Computed values

originally bare (10-10) face of wurtzite-type ZnO after uptake of 3.0 HBr molecules per square nanometer, 1.34 nm² supercell by r2SCAN+rVV10 (remark: from a provisional projection) -> initial mean ICOHP of intact O–Zn backbonds, surface O later bonded to 1 added H -2.56 eV, final-state average ICOHP of the unbroken back bonds to Zn of surface O atoms having 1 added H neighbours -1.61 eV